With rev-vdW-DF2, we obtain for Al(N(CH3)2)2 adsorbed on Al/Cu-terminated η2-CuAl(001) (axes b < c < a) a shortest aluminum-aluminum bond from adsorbate to surface of 2.51 Å, a nearest surface Cu distance from adsorbate Al of 2.61 Å, a nearest surface Al distance from adsorbate N of 2.06 Å, an intra-adsorbate Al–N bond length of 1.95 Å and an intra-adsorbate C–N bond length of 1.48 Å.

With rev-vdW-DF2, we obtain for Al(Me-amd)Cl₂* on Al-terminated NiAl(100) (Me-amd: N,N'-dimethylacetamidinate) a shortest aluminum-aluminum bond from adsorbate to surface of 2.54 Å, a nearest surface Al distance from adsorbate N of 2.00 Å, a nearest surface Al distance from adsorbate C of 2.13 Å, a nearest surface Al distance from adsorbate Cl of 2.34 Å, an intra-adsorbate Al–N bond length of 2.01 Å and a largest C-N bond length inside the adsorbate of 1.55 Å.

With rev-vdW-DF2, we obtain for Al(CH₃)₂F* on Al-terminated D0₂₃ (tI16) ZrAl₃(110) (remark: some starts fell apart, so it may be short-lived) a shortest aluminum-aluminum bond from adsorbate to surface of 2.62 Å, a nearest surface Zr distance from adsorbate Al of 2.96 Å, a nearest surface Al distance from adsorbate C of 2.15 Å, a nearest surface Al distance from adsorbate F of 1.88 Å, a largest Al-C bond length inside the adsorbate of 2.28 Å and an intra-adsorbate Al–F bond length of 1.88 Å.

With rev-vdW-DF2, we obtain for AlH(CH3) adsorbed on Al-terminated γ-TiAl(110) precovered with 7.3 Br per nm² (1.37 nm² cell) (remark: the surface itself rearranges; the layer rearranges into a lower form than its reference; an adsorbed state may be short-lived; the layer has a lower arrangement that the search missed; may include a further rebuilding of the surface) a shortest aluminum-aluminum bond from adsorbate to surface of 2.63 Å, a nearest surface Ti distance from adsorbate Al of 2.85 Å, a nearest surface Ti distance from adsorbate H of 1.85 Å, an intra-adsorbate Al–C bond length of 1.97 Å, an intra-adsorbate C–H bond length of 1.10 Å and an intra-adsorbate Al–H bond length of 1.95 Å.

Calculations on AlH(Me-amd) adsorbed on Al-terminated Ni2Al3(10-11) (Me-amd: N,N'-dimethylacetamidinate) with rev-vdW-DF2 yield a shortest aluminum-aluminum bond from adsorbate to surface of 2.56 Å, a nearest surface Al distance from adsorbate N of 1.99 Å, a nearest surface Al distance from adsorbate C of 2.06 Å, an intra-adsorbate Al–N bond length of 1.97 Å, a largest C-N bond length inside the adsorbate of 1.55 Å and an intra-adsorbate Al–C bond length of 2.52 Å.

Calculations on Al(CH₃)₂ on Me-amd-precovered Al/Sc-terminated Al₃Sc(111) (2.5 Me-amd/nm²) (2.03 nm² cell, Me-amd: N,N'-dimethylacetamidinate) with rev-vdW-DF2 yield a shortest aluminum-aluminum bond from adsorbate to surface of 2.70 Å, a nearest surface Sc distance from adsorbate Al of 2.82 Å, a nearest surface Sc distance from adsorbate C of 2.78 Å, a largest Al-C bond length inside the adsorbate of 2.02 Å and a largest C-H bond length inside the adsorbate of 1.11 Å.

Calculations on AlH3(N(CH3)3) adsorbed on Al-terminated Al3Ti(110) precovered with 17.1 Al per nm² (lateral cell area: 1.4 nm²) with rev-vdW-DF2 yield a shortest aluminum-aluminum bond from adsorbate to surface of 2.71 Å, a nearest surface Al distance from adsorbate H of 1.74 Å, an intra-adsorbate Al–N bond length of 2.09 Å, a largest C-N bond length inside the adsorbate of 1.49 Å and a largest Al-H bond length inside the adsorbate of 1.79 Å.

Calculations on Al(N(CH3)2)3 adsorbed on Al-terminated RuAl(100) precovered with 14.9 Al per nm² (lateral cell area: 1.61 nm²) with rev-vdW-DF2 (remark: the surface itself rearranges; the layer is metastable) yield a shortest aluminum-aluminum bond from adsorbate to surface of 2.58 Å, a nearest surface Al distance from adsorbate N of 1.99 Å, a largest Al-N bond length inside the adsorbate of 1.98 Å and a largest C-N bond length inside the adsorbate of 1.49 Å.